Calculated properties

Calculations on GeSi3O8 (P2/m) (uniaxially strained by +3% along [100], zero transverse strain) with PBEsol yield a theoretical band-gap energy of 3.51 eV.
Calculations on Cs2Cu2TiSe4 (cesium copper titanium selenide) (P4_2/mcm) ((001) in-plane biaxial strain of -3%) with HSE06 yield a theoretical lowest direct bandgap of 2.454 eV.
With PET-OMAD-S (machine-learned potential), we obtain for Ga2Al3Sb4As (R3m) a Hill-averaged shear modulus GH of 28.01 GPa, a VRH Young's modulus of 71.31 GPa, an elastic modulus C11 of 94.89 GPa, an elastic modulus C12 of 33.50 GPa, an elastic modulus C13 of 28.28 GPa and an elastic modulus C33 of 101.2 GPa.
Calculations on WN (tungsten nitride) (F-43m) with r2SCAN+SOC yield an average DOS within approximately ±0.2 eV of the Fermi level of 0.934 states/eV per atom and an E − E(WC-type) of 323.6 meV per atom.
With PBE, we obtain for ZrTaAl2 intermetallic (P3m1) an atomic volume of 18.6 Å3/atom.
Calculations on a two-dimensional (2D) nanosheet of HfS2 (hafnium sulfide) with r2SCAN yield a theoretical lowest direct bandgap of 2.420 eV.
With PBE, we obtain for Ag2CuSn (P21/m) (remark: doubtful: it includes the strain energy of another functional's geometry) a formation energy from the elements of 0.04 eV per atom.
Calculations on ScGaAl2N4 (P-42m) (+1.6% biaxial strain in the (001) plane, other dimensions held) with LDA yield a theoretical band-gap energy of 2.83 eV.
Calculations on RhCoCuAl intermetallic (F-43m) with PBEsol yield a lowest q = 0 optical phonon frequency ν_opt (minus sign if imaginary) of 187.9 cm^-1.
With PBEsol, we obtain for FeRu intermetallic (P4/nmm) a formation energy from the elements of 0.11 eV per atom.
Calculations on MgBiSbSe4 (C2/m) (uniaxially strained by +1% along [100]) with PBE (remark: doubtful: the differences between the cells may be largely numerical noise or rounding) yield an electron effective mass m* of 0.28 m0.
With LDA, we obtain for SnGe2O6 (C222) an electron effective mass m* of 0.40 m0.
With PET-MAD-S 1.6 (machine-learned potential), we obtain for CdMgTe2 (P3m1) (+1.6% biaxial strain in the (0001) plane) a ΔE vs. the undeformed cell of 3.689 meV per atom and a ⟨σ∥⟩ (tension positive) of 1.049 GPa.
Calculations on TiNb4CN4 (C2/m) with PBEsol yield a formation energy from the elements of -1.26 eV per atom.
With r2SCAN, we obtain for wurtzite SiGe (uniaxially strained by -1.2% along [0001]) a lowest q = 0 optical phonon frequency ν_opt (minus sign if imaginary) of 74.53 cm^-1.
With PBE+U, we obtain for Mg2NiAs2O8 (P2_1/c) a magnetic moment per atom of 0.00 μB per atom.
Calculations on Al4PAs3 (Amm2) with PET-MAD-S 1.6 (machine-learned potential) yield a Hill-averaged shear modulus GH of 41.69 GPa, a VRH Young's modulus of 104.4 GPa, a Hill-averaged Poisson ratio of 0.253, an empirical-model Hv of 6.294 GPa, a longitudinal wave velocity of the polycrystalline aggregate of 6.101 km/s and a polycrystalline transverse sound velocity of 3.510 km/s.
With MACE-MPA-0 (machine-learned potential), we obtain for Pb2FeTaO6 (lead iron tantalum oxide) (P4/mmm) (shear strain of +1.8% between the [110] and [001] directions) (remark: not the ground state) a ΔE vs. the undeformed cell of -0.412 meV per atom and a shearing stress of 0.745 GPa.
Calculations on Sb2AsClI2 (Pmc2_1) with PBE+D3(BJ) yield a formation energy from the elements of -0.42 eV per atom.
With PBE, we obtain for MgZn3O4 (Amm2) (-2% uniaxial strain along [100]) a direction-averaged hole mass mh (harmonic mean) of 0.618 m0.
With SCAN, we obtain for HfGeTi2O8 (Pmm2) ((001) in-plane biaxial strain of -2%) an electron effective mass m* of 0.59 m0.
Calculations on SrTiO3 (strontium titanium oxide) (P4mm) with MACE-MPA-0+D3(BJ) (machine-learned potential) yield a formation energy from the elements of -3.39 eV per atom. Experimentally, SrTiO3 (Pm-3m) has a formation enthalpy of -400.9 kcal/mol (298 K).
Calculations on La2TaAsO8 (Cm) (-3% equibiaxial strain in (001), other strain components zero) with PBE yield a ΔE vs. the undeformed cell of 22.88 meV per atom and a ⟨σ∥⟩ (tension positive) of -9.879 GPa.
Calculations on Ga3AlAs4 (gallium aluminum arsenide) (P3m1) with PBEsol yield an electron effective mass m* of 0.05 m0.